DFT results

HfZrO$_4$ (Pc), N interstitial defect ($\mathrm{N_{i}}$), overall spin moment 0 μB when the defect charge is -1, 1 μB when it is -2 by HISS (remark: one charge is never the lowest (negative U); such values missed their lab check) -> Franck–Condon energy E$_{FC}$ in final charge state -1, from the ground-state geometry of initial charge state -2 3.35 eV, Huang–Rhys factor in charge state -1, starting from the geometry of charge state -2 50, effective phonon frequency ħΩ for charge state -1 in the -1/-2 configuration coordinate diagram 67 meV, effective phonon frequency ħΩ for charge state -2 in the -1/-2 configuration coordinate diagram 46 meV
α-cristobalite SiO$_2$(101) with 4.9 Q³ silanols/nm², O atom (in C4FeO4; bonded to C; O-C 1.15 Å; one of 2 alike) of the adsorbed product of the step Fe(CO)5 → Fe(CO)4* + CO, coverage 0.61 × 10¹⁴ cm⁻² by r2SCAN ΔSCF on r2SCAN+rVV10 geometries (remark: not checked against measurements; the product may have lower forms; less sure, as electrons probably drifted into a level that the hole pulls down) -> O 1s BE shift from the 5-atom average of O bonded to C in gas-phase Fe(CO)$_5$ -1.53 eV, ΔBE_final(O 1s) vs. O bonded to C in gas-phase Fe(CO)$_5$, averaged over 5 atoms of this kind -0.64 eV
hydroxylated monoclinic HfO2(-111), with 2.3 terminal OH and 2.3 bridging OH per nm², band of the O-H stretch of hydrogen-bonded OH bonded to two Hf (2 modes per cell) at the reacting site before the step O-H* + MoOCl4 → O-MoOCl3* + HCl, 1.3 nm² cell by r2SCAN+rVV10 (remark: such values missed their lab check in r2SCAN+rVV10; other bonds also changed, which the equation doesn't show) -> intensity-weighted mean harmonic frequency 3110 cm⁻¹, harmonic wavenumber ν̃ of the deuterated analogue (D instead of H) 2269 cm⁻¹
the reaction CH3CH(CH3)OH* → CH3CH(CH2)OH* + H* on Ru(0001) precovered with 2.9 tmm per nm², 1.02 nm² cell, tmm: trimethylenemethane by r2SCAN+rVV10//rev-vdW-DF2 (remark: the same calculation in rev-vdW-DF2 missed its lab check on clean surfaces' barriers) -> barrier height from the adsorbed reactant to the transition state 1.05 eV, transition-state level on the energy profile, with the gas-phase reactant as zero 0.65 eV
pristine Rh(111), band of the rock of CH2 bonded to C and Zn (one mode per cell) at the reacting site after the step ZnEt2 → ZnEt* + Et*, 1.0 nm² per periodic cell by r2SCAN+rVV10 (remark: such values missed their lab check in r2SCAN+rVV10; the product may have lower forms) -> harmonic frequency ω 601 cm⁻¹, harmonic wavenumber ν̃ of the deuterated analogue (D instead of H) 451 cm⁻¹
a single Al adatom at a B step (with a triangular microfacet), with W in every second site of its edge, of Al(111) by transition-state theory on PBEsol with r2SCAN+rVV10's prefactor (remark: the same calculation in r2SCAN+rVV10 missed its lab check on barriers; the added element's arrangement is assumed; only a scale, as the barrier is under 3 kT) -> Γ$_{hop}$ per path for step descent at 100 °C 1.9e+11 s⁻¹, Γ$_{hop}$ per path for step descent at 250 °C 4.1e+11 s⁻¹, Γ$_{hop}$ per path for step descent at 400 °C 6.2e+11 s⁻¹
diamond cubic Si, Au–Li defect pair ($\mathrm{Au_{Si}}$–$\mathrm{Li_{i}}$), overall spin moment 2 μB when the defect charge is 0, 1 μB when it is -1 by HISS (remark: the spin is unsure; the carrier changes its orbital on the way; such barriers missed their lab check, and real ones can be far lower) -> Marcus-theory energy barrier to electron capture, initial charge 0 0.31 eV, Marcus barrier for hole capture in charge state -1 1.26 eV
ZrC (Fm-3m), Pt on Zr's site by RPBE on r2SCAN geometries (remark: not checked against measurements) -> solution energy of Pt relative to bulk Pt and bulk Zr 4.88 eV
hydroxylated rutile SnO$_2$(110) with 4.7 on-top OH and 4.7 bridging OH per square nanometre, reaction O-H* + InMe2(dmp) → O-InMe(dmp)* + CH4 (first ligand exchange; dmp = 3-dimethylaminopropyl), in-plane supercell area 1.29 nm² by r2SCAN+rVV10 (remark: sensitive to the slab's thickness) -> ZPE contribution to the adsorption energy of the precursor state before reaction 0.01 eV
amorphous In-Ga-O with In:Ga = 1:5, O atom (bonded to 3 Ga; 2.74 Å from the defect) at an O vacancy holding one H (charge -1; as H on metal; the missing O was bonded to 1 In and 2 Ga; nearest metals Ga at 1.6 Å, Ga at 2.0 Å, In at 2.2 Å, Ga at 3.3 Å and Ga at 3.3 Å) by LAK on r2SCAN geometries (remark: such values missed their lab check; a learned potential made the glass; metals trap two of the electrons, and in HSE06 such forms are almost never as stable as charge +1) -> oxygen-17 quadrupolar coupling C_Q 4.25 MHz
bare Ge(100), with buckled dimers (p(2×2)), surface Ge atom (bonded to 3 Ge, and to F of the adsorbate; 0.6 Å below the adsorbate-free surface's top heavy atom) beside reacted SF4 (split into F2S (on Ge) and 2 × F (on Ge)), coverage 0.78 per nm² by r2SCAN on r2SCAN+rVV10 geometries (remark: other products may be lower) -> net Bader charge of the germanium atom in the ground state 0.67 e, Q$_{Bader}$ of Ge (final state, incl. core-hole charge) 0.47 e
gaseous MnCp(CO)2(PH3), name: dicarbonyl(cyclopentadienyl)(phosphine)manganese by ωB97M-V without VV10//ωB97X-D3(BJ) -> electric dipole moment 3.04 D